{"formula": "Ag₄ZrY", "sg": "#65", "xc": "DFT (PBEsol)", "remark": "without LO-TO splitting", "highest-frequency Γ mode without LO–TO splitting [cm-1]": 191}